{"compound": "a-Ga-Zn-O (cation ratio Ga:Zn = 1:5)", "system": "Zn atom (bonded to 4 O; 3.83 Å from the defect) at interstitial H (charge -1; as a hydroxyl; nearest metals Ga at 2.4 Å, Zn at 2.6 Å, Zn at 2.7 Å, Zn at 2.8 Å and Zn at 2.8 Å)", "method": "LAK on r²SCAN geometries", "remark": "such values missed their lab check; a learned potential made the glass; metals trap two of the electrons, and in HSE06 such forms are almost never as stable as charge +1; includes a lasting rearrangement of the glass", "⁶⁷Zn quadrupole coupling C_Q (eQV_zz/h) [MHz]": 18.3}